Computed values

DFT (PBEsol) predicts that ZrB (R-3m, no. 166) has a magnetic moment per atom of 0.00 μB per atom.
DFT (PBEsol) gives W<sub>7</sub>Ti (Im-3m, no. 229) a magnetic moment per atom of 0.00 μB per atom.
r2SCAN meta-GGA gives Na<sub>2</sub>KSb (Fm-3m, no. 225) a magnetic moment per atom of 0.00 μB per atom.
r2SCAN meta-GGA gives Al<sub>7</sub>Pt<sub>4</sub>Ca<sub>3</sub> (I4/mmm, no. 139) a magnetic moment per atom of 0.00 μB per atom.
r2SCAN meta-GGA gives Cd<sub>5</sub>Hg<sub>7</sub> (C2/m, no. 12) a magnetic moment per atom of 0.00 μB per atom.
r²SCAN+D4 gives LaCCl (C2/m, no. 12) a magnetic moment per atom of 0.00 μB per atom.
HSEsol gives Zn<sub>16</sub>Si<sub>16</sub>Sb<sub>31</sub>N (C2, no. 5) a magnetic moment per atom of 0.00 μB per atom.
r2SCAN meta-GGA predicts that CsCl-type AuSc has a magnetic moment per atom of 0.00 μB per atom.
r2SCAN meta-GGA gives ZnBa<sub>2</sub>Ge<sub>2</sub>O<sub>7</sub> (P-42<sub>1</sub>m, no. 113) a magnetic moment per atom of 0.00 μB per atom.
DFT (PBEsol) gives Ti<sub>4</sub>GaN<sub>3</sub> (P6<sub>3</sub>/mmc, no. 194) a magnetic moment per atom of 0.00 μB per atom.
HSE06 hybrid DFT predicts that BaSe2O5 (P21/c) has a magnetic moment per atom of 0.00 μB per atom.
r²SCAN+rVV10 predicts that CaLi<sub>6</sub>Cl<sub>8</sub> (Fm-3m, no. 225) has a magnetic moment per atom of 0.00 μB per atom.
r²SCANh predicts that Ag6SiO4(SO4) (I41/amd) has a magnetic moment per atom of 0.00 μB per atom.
r2SCAN meta-GGA gives Ni<sub>2</sub>Lu Laves phase a magnetic moment per atom of 0.00 μB per atom.
DFT (PBEsol) predicts that CoNbGe (Pnma, no. 62) has a magnetic moment per atom of 0.00 μB per atom.
r2SCAN meta-GGA predicts that ThCr2Si2-type Rh<sub>2</sub>BaAs<sub>2</sub> has a magnetic moment per atom of 0.00 μB per atom.